Simulation summary

Within ωB97X-D3(BJ), the gas-phase oxidative addition Rh(EtCp)(CO) + GeH4 → RhH(EtCp)(GeH3)(CO) is found to have a Hirshfeld charge on the Rh in the product of 0.24 e.
Within ωB97X-D3(BJ), the gas-phase oxidative addition Rh(EtCp)(CO) + SiH2Cl2 → Rh(SiH2Cl)(EtCp)Cl(CO) is found to have a Hirshfeld charge on the Rh in the product of 0.28 e.